First-principles data

With r²SCAN, we obtain for the Ru5Rh2 (100) surface [C2/m, no. 12] (13.2 Å film) a mean distance to the nearest neighbour of 2.595 Å, a distance between the film's outermost nuclei of 12.32 Å and a shortest distance between two atoms of 2.506 Å. With DFT-LDA, we obtain for ordered Mg0.8Zn0.2O [R-3m, no. 166] a theoretical widest gap near the Fermi level of 3.231 eV and a theoretical gap between filled and empty levels of 3.231 eV.